Formula, Space group, System, Theory, Remark, Result
CsCaCuCl4, P21/m, -, r2SCAN+rVV10 shifted to the HSE06 gap, -, static index of refraction (electronic only) 1.74; electronic dielectric constant 3.02; refractive index at 589 nm 1.76; birefringence in the long-wavelength limit 0.041; refractive-index anisotropy at 589 nm 0.044; Abbe number (ν_d) 42
RbNa3Ca4Cl12, Im-3, -, r2SCAN+rVV10, -, average QTAIM atomic volume of Rb 28.4 Å³; average QTAIM atomic volume of Na 10.7 Å³; average QTAIM atomic volume of Ca 12.8 Å³; average QTAIM atomic volume of Cl 35.1 Å³
Pd4PtCu3, Pmma, -, r2SCAN, -, volume per atom 13.8 Å^3/atom
PbMg3Cl8, R-3m, -, r2SCAN+rVV10, -, nearest-neighbour bond length d(Mg–Cl) 2.52 Å; nearest-neighbour bond length d(Pb–Cl) 2.82 Å
Y2SnI2, R-3m, recoil-free γ-ray resonance absorption by tin-119, r2SCAN+rVV10, -, Sn isomer shift relative to CaSnO3 or SnO2 1.85 mm/s; tin quadrupole splitting Δ 0.03 mm/s; EFG tensor eigenvalue V_zz for Sn -0.33 ×10²¹ V/m²; EFG asymmetry parameter η at the Sn site 0.00
PdAu2In2, R-3m, -, r2SCAN, elastically unstable, C11 170 GPa; C12 118 GPa; C13 84.1 GPa; C33 167 GPa; C44 13.6 GPa; C14 -21.8 GPa
MnV5(PO4)6, P1, -, r2SCAN+U, -, density of states effective mass for electrons 12 m_0; conduction band effective density of states N_c at room temperature 1e+21 cm⁻³; ΔE to next CB (same spin) 0.42 eV; absolute energy difference between the majority- and minority-spin conduction band edges 1.31 eV; effective mass of holes 30 m_0; hole density-of-states effective mass 13 m_0
La9Bi5O5, P4/n, -, r2SCAN+rVV10, -, E_f -2.38 eV per atom